Calculated properties

r2SCAN meta-GGA predicts that tetragonal SrCdPF [#129] has a calculated band gap of 1.7 eV.